r²SCAN gives an O atom (bonded to 3 Ga; 2.61 Å from the defect) at interstitial H (charge +1; as a hydroxyl; nearest metals Ga at 2.3 Å, Zn at 2.4 Å, Ga at 2.5 Å, Zn at 2.7 Å and Ga at 2.9 Å) in amorphous In-Ga-Zn oxide (In:Ga:Zn = 1:2:1) (remark: not checked against measurements; a learned potential made the glass; without the cell's charged background, about 0.2 eV higher per unit of positive charge; with the core hole its sign may differ) an initial-state oxygen 1s core-electron binding energy minus its mean value in the film without defects of 0.16 eV and an initial-state O 1s core-level binding energy shift relative to the same atom in the defect-free structure of 0.02 eV.

r²SCAN predicts that an O atom (bonded to 3 In and 1 Zn; 2.07 Å from the defect) at an O vacancy holding one H (charge +1; as H on metal; the missing O was bonded to 3 In and 1 Zn; nearest metals Zn at 1.9 Å, In at 2.2 Å, In at 2.3 Å, In at 2.7 Å and Zn at 3.6 Å) in amorphous In-Ga-Zn oxide (In:Ga:Zn = 1:1:2) (remark: not checked against measurements; a learned potential made the glass; includes a lasting rearrangement of the glass; without the cell's charged background, about 0.2 eV higher per unit of positive charge; with the core hole its sign may differ) has an initial-state oxygen 1s core-electron binding energy minus its mean value in the film without defects of 0.01 eV and an initial-state O 1s core-level binding energy shift relative to the same atom in the defect-free structure of 0.21 eV.

r²SCAN predicts that an O atom (bonded to 1 In and 3 Zn; 2.79 Å from the defect) at an O vacancy holding one H (charge +1; as H on metal; the missing O was bonded to 3 Ga and 1 Zn; nearest metals Ga at 2.1 Å, Zn at 2.2 Å, Ga at 2.4 Å, Ga at 2.5 Å and Ga at 3.1 Å) in a-InGaZnO₄ (low density, 5.53 g/cc) (remark: not checked against measurements; a learned potential made the glass; the structure isn't a minimum in HSE06; without the cell's charged background, about 0.2 eV higher per unit of positive charge; with the core hole its sign may differ) has an initial-state oxygen 1s core-electron binding energy minus its mean value in the film without defects of 0.28 eV and an initial-state O 1s core-level binding energy shift relative to the same atom in the defect-free structure of 0.24 eV.

r²SCAN gives an O atom (bonded to 2 Ga and 1 Zn; 2.92 Å from the defect) at an O vacancy (charge +2; the missing O was bonded to 1 Ga and 2 Zn; nearest metals Ga at 1.8 Å, Zn at 2.6 Å, Zn at 3.0 Å, Zn at 3.3 Å and Zn at 3.5 Å) in amorphous indium gallium zinc oxide with an atomic ratio of In:Ga:Zn = 1:3:6 (remark: not checked against measurements; a learned potential made the glass; includes a lasting rearrangement of the glass; without the cell's charged background, about 0.2 eV higher per unit of positive charge; with the core hole its sign may differ) an initial-state oxygen 1s core-electron binding energy minus its mean value in the film without defects of 0.44 eV and an initial-state O 1s core-level binding energy shift relative to the same atom in the defect-free structure of 0.40 eV.